crystal, symmetry, theory, computed smallest direct gap [eV], computed band gap including spin-orbit coupling [eV]
GeO6SrTe, "P312, no. 149", HSE, 5.32, 5.13